formula  space group  theory  density [g/cm³]  energy above competing phases [meV/atom]  cohesive energy [eV/atom]  states at Fermi level [per eV per atom]
Y₄BiS₂  Cmcm, orthorhombic  DFT-r2SCAN  5.91  3  5.15  0.31